DFT results

When the complex formed by a Si vacancy and a substitutional P impurity at the C site in 4H-SiC (on the hexagonal site of Si and the quasi-cubic site of C, magnetic moment 0 μB at charge -1 and 1 μB at charge -2, metastable configuration at charge -2) is calculated with HISS (remark: the same atoms are lower as another defect; a lower electronic state was found; other motions may carry the capture; such barriers missed their lab check, and real ones can be far lower), the E_b (Marcus), hole capture, q = -2 is 0.80 eV.
We ran RPA@PBEsol//r2SCAN+rVV10 on MeNH2 adsorbed on Si0.5Ge0.5(100)-(2×1), with one H on each dimer atom (non-dissociative adsorption, θ = 0.82 nm⁻²) (remark: not checked against measurements; one random arrangement of the alloy) and found that its adsorbate binding energy E_b (more negative = stronger binding) is -0.22 eV.
When tetragonal HfO2 (P42/nmc) whose cation sites are 3.12% Al and 3.12% Sc and whose O sites are 1.56% vacant for charge compensation (fully relaxed Hf30AlScO63 supercell, one special quasi-random structure) is calculated with r2SCAN+rVV10 (remark: the tetragonal cell is distorted, and is tetragonal only on average), the cell volume divided by the number of cation sites is 33.08 Å³.
We ran r2SCAN-D4//ωB97X-D3(BJ) on the electron-induced fragmentation of a free TaCl4(OAc) molecule into TaCl4 + OAc⁺ + 2e⁻ with the ion in a rearranged structure (remark: not checked against measurements) and found that its thermochemical threshold E_th(0 K) is 12.14 eV.
When the F interstitial in Mo3Si (space group Pm-3n) (preferred site, F from HF with H2 evolution) is calculated with r2SCAN+rVV10 on rescaled r2SCAN geometries (remark: not checked against measurements), the dissolution energy neglecting zero-point vibrations is 4.74 eV and the ZPE-corrected solution energy (ZPE from r2SCAN) is 4.70 eV.
When the bond scission of adsorbed CCHCHCHC that gives CHCHC* and CHC* on the Al-terminated (110) surface of Al3Ta is calculated with RPBE//rev-vdW-DF2, the activation barrier relative to the adsorbed reactant is 1.76 eV.
When the etch step (*O)2SiF2 + CHF3(g) → (*O)SiF3 + *OCHF2 (CHF3 breaking the Si-O back bond; once the site has reacted with 1 HF) on (101) face of low cristobalite (SiO2) bearing 4.9 F atoms per nm² (1.63 nm² surface cell) is calculated with HSE06-D3(BJ)//r2SCAN+rVV10 (remark: r2SCAN+rVV10 missed its lab check on barriers), the intrinsic activation barrier (referenced to the adsorbed reactants) is 2.92 eV, the barrier height relative to the separated reactants is 2.75 eV, the backward activation energy E_a,b is 2.49 eV and the overall activation energy (maximum energy increase from any state to any subsequent state) is 2.92 eV.
We ran r²SCAN on an In atom (neighbours O at 2.03, 2.05, 2.07 and 2.13 Å; nearest metal Zn at 3.11 Å; 2.36 Å from the defect) at an O vacancy (charge +2; the missing O was bonded to 2 In and 1 Ga; nearest metals In at 2.4 Å, In at 2.5 Å, Ga at 2.9 Å, Ga at 3.0 Å and Zn at 3.1 Å) in reduced-density amorphous InGaZnO4 (ρ = 5.53 g cm⁻³) (remark: not checked against measurements; a learned potential made the glass; without the cell's charged background, about 0.2 eV higher per unit of positive charge; with the core hole its sign may differ) and found that its ΔE_B(In 1s, initial state) with respect to the pristine-film In average is 0.77 eV and its initial-state chemical shift of the In 1s XPS binding energy from the same atom's defect-free value is 0.49 eV.
When the gas-phase ion-pair dissociation e⁻ + PH(SiH3) → P(SiH3)⁺ (rearranged) + H⁻ + e⁻ is calculated with CCSD(T)//ωB97X-D3(BJ) (remark: not checked against measurements), the thermochemical threshold E_th(0 K) is 10.58 eV.
When gaseous GaMe2(SiMe3) (name: dimethyl(trimethylsilyl)gallium) is calculated with ωB97X-D3(BJ), the net Hirshfeld charge on the Ga atom is 0.40 e, the sum of Hirshfeld atomic charges within each CH3 ligand is -0.18 e and the Hirshfeld charge on the trimethylsilyl ligand is -0.05 e.
We ran HSE06 on O vacancy with 2 added F atoms near the amorphous Al2O3/amorphous SiO2 interface (at a depth of 1.2 Å in amorphous Al2O3 from interface 1) (remark: one site in one model; includes a wider rearrangement of the stack; not checked against measurements) and found that its energy gained by binding 2 separate interstitial F atoms from 5.1 Å into a-Al2O3 (positive if bound), E_F at the bottom of the a-Al2O3 conduction band is -0.60 eV.
We ran r²SCAN on amorphous Ta39Al14N47 (without spin, neighbours within 0.45 Å of the summed covalent radii) (remark: a learned potential made the glass) and found that its mean number of nitrogen atoms coordinating each tantalum atom is 4.42 and its partial coordination number of Ta around Ta is 8.30.